DFT results

r2SCAN+rVV10 run on AsCl₃EuSr₂ (P4/mmm) finished: energy separation to the next valence band of the same spin = 0.00 eV
r²SCAN run on ZnRuTeO6 (P42nm) finished: energy separation to the next valence band of the same spin = 0.22 eV